Calculated properties

Compound; Symmetry; Theory; Result
rubidium yttrium indium fluoride RbYIn2F6; R3; SevenNet-0 (machine-learned potential); "single-crystal elastic constant C44 10.93 GPa; ν (Hill average) 0.249; isotropic aggregate VP 2.354 km/s; transverse wave speed cT in a polycrystalline solid 1.361 km/s; Debye temperature (elastic) 156.6 K"
silver magnesium gallium sulfide AgMg2GaS4; I-42m; PBEsol; "single-crystal elastic constant C44 26.64 GPa; maximum phonon frequency at Γ (simulation cell) 352.5 1/cm; ν (Hill average) 0.361; isotropic aggregate VP 5.154 km/s; transverse wave speed cT in a polycrystalline solid 2.404 km/s; Debye temperature (elastic) 288.7 K"
hafnium tantalum gallium antimonide HfTa3Ga4Sb4; I4mm; PET-MAD-S 1.6 (machine-learned potential); "single-crystal elastic constant C44 84.95 GPa; ν (Hill average) 0.206; isotropic aggregate VP 4.451 km/s; transverse wave speed cT in a polycrystalline solid 2.707 km/s; Debye temperature (elastic) 329.9 K"
strontium hexafluoroplumbate; R-3; SevenNet-l3i5 (machine-learned potential); "single-crystal elastic constant C44 6.16 GPa; ν (Hill average) 0.373; isotropic aggregate VP 2.529 km/s; transverse wave speed cT in a polycrystalline solid 1.136 km/s; Debye temperature (elastic) 156.7 K"
Sc3RhAl3Sn2; P-62m; PET-OMat-S (machine-learned potential); "single-crystal elastic constant C44 67.41 GPa; ν (Hill average) 0.255; isotropic aggregate VP 5.395 km/s; transverse wave speed cT in a polycrystalline solid 3.095 km/s; Debye temperature (elastic) 378.3 K"
LuScIn2N4; R-3m; PET-OMat-S+D3(BJ) (machine-learned potential); "single-crystal elastic constant C44 79.31 GPa; ν (Hill average) 0.271; isotropic aggregate VP 6.096 km/s; transverse wave speed cT in a polycrystalline solid 3.417 km/s; Debye temperature (elastic) 488.8 K"
Ti4WCu3; P4/mmm; EAM (force field); "single-crystal elastic constant C44 87.42 GPa; ν (Hill average) 0.328; isotropic aggregate VP 5.146 km/s; transverse wave speed cT in a polycrystalline solid 2.607 km/s; Debye temperature (elastic) 350.6 K"
scandium gallium aluminum nitride Sc3GaAl2N6; P-3m1; PET-OMAD-S (machine-learned potential); "single-crystal elastic constant C44 107.1 GPa; ν (Hill average) 0.258; isotropic aggregate VP 9.079 km/s; transverse wave speed cT in a polycrystalline solid 5.185 km/s; Debye temperature (elastic) 798.5 K"
silver cadmium indium oxide AgCd2InO4; I-42m; LDA; "single-crystal elastic constant C44 6.76 GPa; ν (Hill average) 0.481"
B2 In3 P2 Sb3; R3m; PET-OMAD-S (machine-learned potential); "single-crystal elastic constant C44 22.63 GPa; ν (Hill average) 0.376; Vickers hardness (empirical model) 2.230 GPa; isotropic aggregate VP 3.651 km/s; transverse wave speed cT in a polycrystalline solid 1.628 km/s; Debye temperature (elastic) 190.5 K"
MgZr3N4; I4/mmm; MACE-MPA-0 (machine-learned potential); "single-crystal elastic constant C44 129.0 GPa; ν (Hill average) 0.235; isotropic aggregate VP 7.891 km/s; transverse wave speed cT in a polycrystalline solid 4.642 km/s; Debye temperature (elastic) 672.7 K"
magnesium gallium tin arsenide MgGa2SnAs4; I-42m; PET-MAD-S 1.6 (machine-learned potential); "single-crystal elastic constant C44 39.03 GPa; ν (Hill average) 0.276; isotropic aggregate VP 4.485 km/s; transverse wave speed cT in a polycrystalline solid 2.494 km/s; Debye temperature (elastic) 281.8 K"
Ru-Cu-Al compound Ru2CuAl3; P4/mmm; PET-OMat-S (machine-learned potential); "single-crystal elastic constant C44 93.50 GPa; ν (Hill average) 0.258; isotropic aggregate VP 6.331 km/s; transverse wave speed cT in a polycrystalline solid 3.616 km/s; Debye temperature (elastic) 502.3 K"
LiScAuGa; F-43m; PBEsol; "single-crystal elastic constant C44 86.27 GPa; ν (Hill average) 0.272; isotropic aggregate VP 4.535 km/s; transverse wave speed cT in a polycrystalline solid 2.537 km/s; Debye temperature (elastic) 334.2 K"
Mo-Rh-Al compound Mo5RhAl2; P-4m2; SevenNet-0 (machine-learned potential); "single-crystal elastic constant C44 49.64 GPa; ν (Hill average) 0.355; isotropic aggregate VP 6.242 km/s; transverse wave speed cT in a polycrystalline solid 2.956 km/s; Debye temperature (elastic) 399.2 K"
scandium yttrium nitride Sc6YN7; I4/mmm; PET-OMAD-S (machine-learned potential); "single-crystal elastic constant C44 153.2 GPa; ν (Hill average) 0.185; isotropic aggregate VP 9.279 km/s; transverse wave speed cT in a polycrystalline solid 5.769 km/s; Debye temperature (elastic) 835.3 K"
calcium strontium antimonide CaSrSb; I4/mmm; PBEsol; "single-crystal elastic constant C44 20.90 GPa; ν (Hill average) 0.205; isotropic aggregate VP 3.881 km/s; transverse wave speed cT in a polycrystalline solid 2.363 km/s; Debye temperature (elastic) 241.7 K"
chalcopyrite CuBS2; -; PET-OMAD-S (machine-learned potential); "single-crystal elastic constant C44 79.34 GPa; ν (Hill average) 0.278; isotropic aggregate VP 7.027 km/s; transverse wave speed cT in a polycrystalline solid 3.898 km/s; Debye temperature (elastic) 539.6 K"
V2WRh; P4/mmm; PET-OMat-S (machine-learned potential); "single-crystal elastic constant C44 74.10 GPa; ν (Hill average) 0.353; isotropic aggregate VP 5.281 km/s; transverse wave speed cT in a polycrystalline solid 2.518 km/s; Debye temperature (elastic) 347.4 K"
TlGa4AlSb6; P3m1; PBEsol; "single-crystal elastic constant C44 22.99 GPa; ν (Hill average) 0.279; isotropic aggregate VP 3.782 km/s; transverse wave speed cT in a polycrystalline solid 2.095 km/s; Debye temperature (elastic) 223.8 K"
ordered CsLiS0.5Se0.5; P4mm; PET-OMat-S (machine-learned potential); "single-crystal elastic constant C44 10.83 GPa; ν (Hill average) 0.229; isotropic aggregate VP 2.890 km/s; transverse wave speed cT in a polycrystalline solid 1.714 km/s; Debye temperature (elastic) 185.1 K"
potassium magnesium thallium fluoride KMgTlF4; I4mm; SevenNet-l3i5 (machine-learned potential); "single-crystal elastic constant C44 11.71 GPa; ν (Hill average) 0.291; isotropic aggregate VP 3.561 km/s; transverse wave speed cT in a polycrystalline solid 1.932 km/s; Debye temperature (elastic) 252.9 K"
V2MoRh; P4/mmm; MACE-MPA-0 (machine-learned potential); "single-crystal elastic constant C44 76.92 GPa; ν (Hill average) 0.342; isotropic aggregate VP 6.130 km/s; transverse wave speed cT in a polycrystalline solid 3.006 km/s; Debye temperature (elastic) 414.8 K"
ordered GaAs0.25Sb0.75; P-4m2; PBEsol; "single-crystal elastic constant C44 38.75 GPa; ν (Hill average) 0.261; Vickers hardness (empirical model) 4.634 GPa; isotropic aggregate VP 4.149 km/s; transverse wave speed cT in a polycrystalline solid 2.359 km/s; Debye temperature (elastic) 260.0 K"